PBEsol gives S substituting for Sc at the Σ11 (113)[1-10] symmetric tilt grain boundary in L12 Al3Sc (solute coverage 0.9 atoms/nm²) (remark: not checked against measurements) a segregation energy from the same sort of site in bulk Al3Sc (negative if bound) at the most stable site of -1.41 eV.